1. monoclinic Ga₂AlAsN₂ [Pm]: PET-OMat-S (machine-learned potential) average volume per atom 15.6 Å³/atom
2. monoclinic Zr₄Al₂SbP [Pm]: DFT-PBE average volume per atom 19.8 Å³/atom
3. cubic Ba₂Si [Fm3̄m]: DFT-r2SCAN average volume per atom 43.0 Å³/atom
4. cubic Si₄SnGe₃ [P4̄3m]: DFT-r2SCAN average volume per atom 22.7 Å³/atom